First-principles data

| Crystal | Space group | Method | Theoretical smallest direct gap [eV] | Hole mass (harmonic mean over directions) [m_e] |
|---|---|---|---|---|
| hafnium platinum nickel germanide Hf3Pt2NiGe3 | P3m1 | HSEsol+SOC | 1.643 | 0.410 |